First-principles data

When Cd3ZnHg2O6 (C2/c, no. 15) is calculated with DFT-PBEsol, the E − E(C2/m order, 67% unlike pairs) is 1.099 meV atom⁻¹.

When HfSiGe2O8 (P-1) (P-1 order with 67% unlike pairs) is calculated with MACE-MPA-0 (machine-learned potential), the E − E(C2/m order, 67% unlike pairs) is 8.051 meV atom⁻¹.

When Mn2Ag2AsS6 (C2/m) (C2/m order with 56% unlike pairs) is calculated with hybrid DFT (HSE06) (remark: doubtful: it includes the strain energy of another functional's geometry), the E − E(C2/m order, 67% unlike pairs) is -29.43 meV atom⁻¹.

We ran PET-OMAD-S+D3(BJ) (machine-learned potential) on HfSnPt2S8 (C2/m) (C2/m order with 33% unlike pairs) and found that its E − E(C2/m order, 67% unlike pairs) is -26.57 meV atom⁻¹.